Calculated properties

| crystal | system | theory | remark | max. CuF restoring force [eV/Å] | increase in CuF height at maximum force F_max [Å] | CuF desorption angle, measured from the normal as it comes clear [deg] | in-plane translational energy of CuF on leaving the surface [eV] | rotational and vibrational kinetic energy of CuF on leaving the surface [eV] | slab KE as the CuF fragment clears the surface [eV] |
|---|---|---|---|---|---|---|---|---|---|
| clean Cu(111) + 4.6 F/nm² | recoil ejection of CuF from the surface, kick along the outward normal to the group CuF as a whole with ligands that it shared with its neighbours, which has 9 Cu-Cu and 2 F-Cu bonds to the surface and whose Cu lies 1.45 Å below the highest atom, 0.66 nm² cell at 0 K, one trajectory after a recoil of 5.387 eV | r2SCAN molecular dynamics | may be off, as the trajectory didn't conserve energy well | 1.83 | 0.780 | 6 | 0.01 | 0.06 | 0.22 |